DFT results

compound  case  theory  result
gaseous SiOF2⁺  doublet, cation of: difluorooxosilicon  ωB97X-D3(BJ)  d(Si–O) 1.615 Å; centre-to-ligand Si–F distance 1.525 Å; ∠F–Si–F 122 deg; F–Si–O angle 119 deg
transition state in the aqueous cleavage of the Si-O bond of Si(OSiH3)2(OH)-OSiH3 (a cluster model of SiO2) by HCl  3 further explicit waters, etchant at 1 mol/L, its parts already together, direct path with no adduct; at this point: Si-Cl forms, Si-O breaks and 2 H transfers  B3LYP-D4/C-PCM  Si–O distance to the leaving group 2.310 Å; imag. freq. (abs. value) 151 cm^-1; length of the partially formed Si-Cl bond 2.176 Å; bond angle between the attacking and departing groups 178 deg
intermediate in the aqueous cleavage of the Si-O bond of Si(CH3)(OH)2-OSiH3 (a cluster model of a low-k organosilicate) by HF2⁻ with NH4⁺  3 further explicit waters, etchant at 1 mol/L, its parts already together, associative path; at this point: adduct  B3LYP-D4/C-PCM  Si–O distance to the leaving group 1.822 Å; Si–F bond distance (new bond) 1.736 Å; ∠(new bond, bond to LG) 171 deg
first intermediate in the aqueous cleavage of the Si-O bond of Si(OH)2-O in the ring Si(OH)2O(Si(OH)2O)3 (a cluster model of SiO2) by water  3 further explicit waters, in pure water, associative path; at this point: adduct  B3LYP-D4/C-PCM  Si–O distance to the leaving group 1.736 Å